Computed values

SbS2 (space group C2/m, No. 12) / evGW0@PBEsol / calculated direct band gap 1.292 eV
In2Ga3AsSb4 (space group R3m, No. 160), (11-20) facet, 4.4 Å thick film / r2SCAN / calculated direct band gap 1.647 eV